Within ωB97X-D3(BJ), an intermediate of the gas-phase ligand exchange Al(CH3CH(CH3)O)(CH3)2 + BH3 → AlH(CH3CH(CH3)O)(CH3) + BH2CH3 (spin singlet, original and newly formed bonds coexisting) is found to have an entropy with respect to the infinitely separated reactants (298 K, 1 bar) of -179.5 J/(mol K), an Al–B bond length (additional bond between the reactants) of 2.17 angstrom, an Al-B MBO (additional reactant–reactant bond) of 0.34 and a net Hirshfeld charge on the first reactant moiety of 0.22 e.